Computed values

SrCa2Ir [Pnma, #62] | DFT (r2SCAN) | average Bader charge of Sr 1.07 e | average Bader charge of Ca 1.07 e | average Bader charge of Ir -3.21 e
LaRhAl [P-62m, #189] | DFT (r2SCAN) | minimum Rh–Al interatomic distance 2.67 Å | minimum La–Rh interatomic distance 3.00 Å
RbBr2Cl [R3m, #160] | r2SCAN+rVV10 | mean Bader atomic volume of rubidium 28.1 Å3 | mean Bader atomic volume of bromine 33.2 Å3 | mean Bader atomic volume of chlorine 31.0 Å3
Sr2LaAu6 [P6/mmm, #191] | DFT (r2SCAN) | colour parameter L* 74 | CIELAB a* -6 | CIE b* 13 | C* 14